Calculations on a neutral Se vacancy in ThOSe [P4/nmm] (24-atom cell, from the pure elements) with DFT (r2SCAN) yield a defect formation energy of 4.30 eV. With DFT (PBEsol), we obtain for the point defect Vac_N^{×} (site 3 of 8) in monoclinic GeN8Si5 [Pm] (28-atom cell, from the pure elements) a defect formation energy of 3.38 eV.